Relaxed structures from a DFT study of F on S's site in free-standing monolayer MoSSe (Janus 2H)

They can include metastable forms and reference structures, such as a clean host or a free molecule. Learned potentials proposed many of the starting structures, and made any amorphous part.

A slab (FMo36S35Se36, net moment 1 μB), relaxed in rev-vdW-DF2:
108
Lattice="19.416 0 0 -9.708 16.8147 0 0 0 19" pbc="T T F"
Se 16.135 1.862 7.83
Se -1.635 4.713 7.83
Se -0.011 1.875 7.904
Se 3.234 1.881 7.905
Se 6.471 1.871 7.911
Se 9.701 1.868 7.908
Se 12.923 1.865 7.889
Se 1.632 4.64 7.916
Se 4.852 4.672 7.926
Se 8.083 4.674 7.919
Se 11.314 4.674 7.904
Se 14.547 4.679 7.882
Se -3.244 7.493 7.89
Se 0.008 7.468 7.907
Se 3.238 7.461 7.929
Se 6.469 7.474 7.93
Se 9.701 7.477 7.92
Se 12.935 7.482 7.904
Se -4.857 10.282 7.907
Se -1.614 10.278 7.907
Se 1.625 10.271 7.921
Se 4.858 10.273 7.932
Se 8.088 10.278 7.929
Se 11.32 10.28 7.919
Se -6.474 13.078 7.911
Se -3.234 13.078 7.908
Se 0.005 13.075 7.913
Se 3.243 13.075 7.921
Se 6.483 13.082 7.929
Se 9.706 13.079 7.926
Se -8.102 15.876 7.905
Se -4.852 15.88 7.903
Se -1.617 15.879 7.908
Se 1.618 15.876 7.907
Se 4.862 15.876 7.907
Se 8.124 15.884 7.916
Mo 17.727 2.843 9.484
Mo 0.03 0.013 9.614
Mo 3.231 0.003 9.604
Mo 6.471 0 9.614
Mo 9.709 -0.001 9.614
Mo 12.946 0.005 9.606
Mo 16.199 0.022 9.595
Mo 1.622 2.77 9.614
Mo 4.856 2.797 9.624
Mo 8.088 2.801 9.62
Mo 11.322 2.803 9.609
Mo 14.553 2.799 9.578
Mo -3.238 5.614 9.578
Mo -0.01 5.578 9.595
Mo 3.228 5.588 9.636
Mo 6.47 5.603 9.633
Mo 9.705 5.605 9.622
Mo 12.939 5.608 9.603
Mo -4.856 8.41 9.609
Mo -1.622 8.403 9.606
Mo 1.616 8.4 9.626
Mo 4.852 8.402 9.637
Mo 8.089 8.408 9.634
Mo 11.325 8.41 9.622
Mo -6.472 11.212 9.62
Mo -3.235 11.209 9.614
Mo 0.001 11.207 9.62
Mo 3.237 11.209 9.632
Mo 6.475 11.214 9.637
Mo 9.709 11.213 9.633
Mo -8.084 14.013 9.624
Mo -4.854 14.013 9.614
Mo -1.617 14.012 9.616
Mo 1.621 14.013 9.62
Mo 4.86 14.018 9.626
Mo 8.101 14.028 9.637
F 0.263 1.717 10.926
S 3.233 1.861 11.147
S 9.711 1.867 11.149
S 12.952 1.874 11.135
S 16.216 1.897 11.101
S -1.624 4.625 11.101
S 1.584 4.63 11.143
S 11.331 4.669 11.145
S 14.568 4.667 11.115
S -0.011 7.447 11.137
S -3.237 7.463 11.135
S 12.948 7.469 11.145
S -4.851 10.274 11.149
S -1.62 10.267 11.147
S -3.236 13.078 11.148
S -8.085 15.887 11.147
S -4.86 15.884 11.144
S -1.618 15.88 11.148
S 1.624 15.886 11.147
S 4.871 15.903 11.137
S 8.108 15.931 11.143
S 6.475 1.862 11.154
S 4.852 4.661 11.166
S 8.093 4.666 11.159
S 3.227 7.462 11.165
S 6.472 7.47 11.169
S 9.712 7.471 11.16
S 1.613 10.27 11.159
S 4.853 10.276 11.168
S 8.093 10.277 11.17
S 11.332 10.275 11.159
S -6.465 13.078 11.154
S 0 13.078 11.151
S 3.238 13.085 11.159
S 6.477 13.092 11.165
S 9.716 13.085 11.166

A slab (FMo36S35Se36, charge -1, net moment 2 μB), relaxed in rev-vdW-DF2:
108
Lattice="19.416 0 0 -9.708 16.8147 0 0 0 19" pbc="T T F"
Se 16.137 1.858 7.833
Se -1.63 4.714 7.833
Se -0.008 1.873 7.915
Se 3.237 1.876 7.908
Se 6.469 1.872 7.914
Se 9.702 1.867 7.91
Se 12.926 1.862 7.892
Se 1.631 4.65 7.908
Se 4.853 4.672 7.925
Se 8.084 4.674 7.921
Se 11.318 4.673 7.907
Se 14.553 4.676 7.888
Se -3.24 7.492 7.892
Se 0.008 7.471 7.908
Se 3.238 7.464 7.927
Se 6.469 7.474 7.929
Se 9.702 7.477 7.921
Se 12.938 7.479 7.907
Se -4.856 10.282 7.91
Se -1.614 10.28 7.906
Se 1.623 10.274 7.919
Se 4.857 10.274 7.93
Se 8.087 10.278 7.929
Se 11.32 10.279 7.921
Se -6.477 13.079 7.914
Se -3.234 13.078 7.909
Se 0.003 13.076 7.913
Se 3.24 13.074 7.919
Se 6.481 13.08 7.927
Se 9.707 13.078 7.925
Se -8.096 15.876 7.908
Se -4.852 15.879 7.906
Se -1.617 15.879 7.909
Se 1.616 15.875 7.906
Se 4.86 15.875 7.907
Se 8.114 15.879 7.907
Mo 17.716 2.85 9.495
Mo 3.238 0 9.608
Mo 16.194 0.016 9.596
Mo 1.638 2.802 9.612
Mo 4.853 2.802 9.627
Mo 8.091 2.802 9.62
Mo 11.322 2.803 9.611
Mo 14.558 2.794 9.582
Mo -3.231 5.613 9.582
Mo -0.007 5.584 9.596
Mo 3.226 5.593 9.633
Mo 6.469 5.605 9.632
Mo 9.708 5.602 9.623
Mo 12.942 5.606 9.604
Mo -4.856 8.41 9.611
Mo -1.617 8.409 9.606
Mo 1.614 8.405 9.624
Mo 4.854 8.406 9.636
Mo 8.088 8.409 9.633
Mo 11.328 8.409 9.623
Mo -6.471 11.21 9.62
Mo -3.233 11.21 9.614
Mo 0 11.207 9.619
Mo 3.235 11.21 9.629
Mo 6.473 11.21 9.636
Mo 9.706 11.212 9.632
Mo -8.09 14.014 9.626
Mo -4.847 14.015 9.616
Mo -1.617 14.012 9.615
Mo 1.621 14.014 9.619
Mo 4.854 14.016 9.624
Mo 8.095 14.027 9.632
Mo -9.699 16.798 9.611
Mo -3.235 16.807 9.616
Mo 0.002 16.812 9.614
Mo 3.235 16.813 9.606
F 0.255 1.723 10.906
S 3.233 1.865 11.144
S 9.711 1.865 11.148
S 12.952 1.869 11.134
S 16.214 1.889 11.108
S -1.619 4.631 11.108
S 1.587 4.646 11.149
S 11.334 4.668 11.145
S 14.573 4.665 11.114
S -3.233 7.466 11.134
S -0.01 7.453 11.136
S 12.95 7.468 11.145
S -4.85 10.275 11.148
S -1.619 10.27 11.147
S -3.233 13.077 11.148
S 0 13.078 11.149
S -8.089 15.886 11.143
S -4.856 15.882 11.146
S -1.615 15.878 11.149
S 1.622 15.884 11.147
S 4.866 15.899 11.136
S 8.096 15.92 11.149
S 6.475 1.861 11.151
S 4.849 4.666 11.162
S 8.092 4.666 11.157
S 3.227 7.467 11.162
S 6.472 7.471 11.167
S 9.713 7.471 11.158
S 1.613 10.273 11.157
S 4.851 10.278 11.166
S 8.092 10.277 11.167
S 11.331 10.276 11.157
S -6.464 13.079 11.151
S 3.236 13.084 11.157
S 6.473 13.089 11.161
S 9.71 13.085 11.161
